Calculated properties

We ran rev-vdW-DF2//r2SCAN+rVV10 on the reaction N-H* + As(NMe2)3 → N-As(NMe2)2* + HNMe2 (first ligand exchange) on β-Si3N4(0001) surface with 6.0 NH2/nm² and 6.0 NH/nm² (simulation box cross-sectional area: 1.50 nm2) (remark: not checked against measurements; includes a rearrangement after desorption) and found that its ΔE_des (gaseous product) is -0.93 eV. We ran HSE06-D3(BJ)//r2SCAN+rVV10 with a CCSD(T) cluster correction on the etch step (*O)3SiF + HF(g) + NH3(g) → (*O)2SiF2 + *OH + NH3(g) (HF breaking the Si-O back bond, with NH3 as the proton's relay) on α-quartz SiO2(10-10) with 7.6 vicinal silanols per nm² (1.31 nm² cell) (remark: not checked against measurements; a better way to the gas may need less; the reference surface relaxed to a lower form) and found that its E_des of the gaseous product is 0.30 eV.